Computed values

With DFT (r2SCAN), we obtain for SnPd8Si2 (space group C2/m) an imaginary part of the interband dielectric function at 0.5 eV of 74, an imaginary part of the interband dielectric function at 0.75 eV of 31, an imaginary part of the interband dielectric function at 1 eV of 19, an imaginary part of the interband dielectric function at 1.25 eV of 18, an imaginary part of the interband dielectric function at 1.5 eV of 18 and an imaginary part of the interband dielectric function at 2 eV of 17.